Simulation summary

formula & system & theory & remark & result \\
\hline
OH-terminated amorphous SiO2 (4.1 OH nm⁻²) & band of the O-H stretch of hydrogen-bonded OH bonded to Si (one mode per cell) at the reacting site after the step O-H* + O-SiH3* → (O)2SiH2* + H2 (earlier: SiH3(NiPr2) binds at O-H and loses NiPr2 as HNiPr2), 1.5 nm² per periodic cell & DFT-PBEsol & such values missed their lab check in r2SCAN+rVV10; one small patch, and a learned potential made the glass; the product may have lower forms & band position (harmonic approximation) 3458 cm-1 \\
otherwise H-covered Si(110) & band of the Si-H stretch of SiH bonded to three Si (4 modes per cell) at the reacting site after the step SiHCl3(g) → SiCl3* + H* (at two bonded surface atoms (bare Si and bare Si)), 1.3 nm² cell & rev-vdW-DF2 & the product may have lower forms & intensity-weighted mean harmonic frequency 2098 cm-1 \\